DFT results

formula  space group  system  functional  remark  result
CaScPb₆ intermetallic  P4/mmm  -  PET-OMat-S (machine-learned potential)  -  formation energy -0.23 eV/atom
ScInS2  P63/mmc  +0.5% biaxial strain in the (10-10) plane  HSE06 hybrid DFT  -  calculated lowest direct bandgap 2.186 eV; directional harmonic mean hole mass ⟨1/m_h*⟩⁻¹ 0.295 mₑ; ΔE vs. the undeformed cell 0.397 meV atom⁻¹; average in-plane stress (σ_xx + σ_yy)/2 (tensile > 0) 0.558 GPa
IrTe6Br3  R-3c  +1.5% uniaxial strain along [0001]  r2SCAN+rVV10  -  directional harmonic mean hole mass ⟨1/m_h*⟩⁻¹ 0.633 mₑ; ΔE vs. the undeformed cell 1.239 meV atom⁻¹; applied uniaxial stress (σ > 0 for tension) 0.878 GPa
zinc titanium hydride ZnTiH₆  Fm3̄m  -  TASK  doubtful  m_e* 2.83 mₑ
HgAsP  C2  ε = -3.6% along [010], all other strain components zero  GGA-PBEsol  -  average nearest-neighbour interatomic distance 2.447 Å; shortest Hg–neighbor distance in the first coordination shell 2.695 Å; longest Hg–neighbour distance in the first coordination sphere 3.132 Å
Mo₂Au intermetallic  I4/mmm  5 GPa  r2SCAN meta-GGA  -  volume change -1.968 %
ordered AgBS₁.₅Se₀.₅  P1  P1 atomic arrangement with 42% mixed pairs  GGA-PBEsol  -  calculated electronic band gap 1.69 eV
TiNb₅NiPt intermetallic  Pmm2  +1.5% biaxial strain in (100), no Poisson relaxation  HISS+SOC  -  calculated electronic band gap 0.00 eV